Computed values

TiTa4Mo (P-1)
functional: DFT-HSE06
mean density of states in a window of roughly ±0.4 eV centred on EF: 0.924 states/eV per atom

V2Se5 (P21/m)
functional: PBEsol+SOC
mean density of states in a window of roughly ±0.4 eV centred on EF: 0.526 states/eV per atom
largest atomic spin magnetic moment: 1.176 μB
largest orbital moment magnitude on any atom: 0.031 μB